Formula  System  Theory  Remark  Result
substrate-free ZrO2 film 4 cation layers thick, cut parallel to the (001) plane of the monoclinic P21/c crystal  uncapped, lattice free to relax in plane, pre-relaxation areas  HSE06 on r2SCAN+rVV10 geometries  not checked against measurements; the film left that phase as it relaxed, and what it became depends on the search; the k-mesh can miss a band edge  E_vac − E_VBM averaged over both surfaces 9.13 eV; χ (mean of both faces) 3.28 eV; calculated Eg (counting any surface states) 5.85 eV
freestanding HfO2 membrane with (010) faces and 8 cation layers, derived from the polar oIII polymorph (Pca2_1)  bulk P along [001], 2 surface oxygen per face per 26 Å² cell replaced, each by 2 fluorine atoms  r2SCAN+rVV10  the same calculation in HSE06 missed its lab check; the k-mesh can miss a band edge  IP (bulk VBM, average of both sides) 7.74 eV
Pbcn Hf0.5Zr0.5O2 (100) slab in vacuum (6 cation layers)  (hkl) in the 4.9 × 5.7 × 5.2 Å cell setting, Hf/Zr ordered in alternate planes, in-plane εxx = εyy = +3%, no adsorbates  one-shot HSE06 on r2SCAN+rVV10 orbitals and geometries  this method missed its lab check; the k-mesh can miss a band edge  IP (bulk VBM, average of both sides) 8.69 eV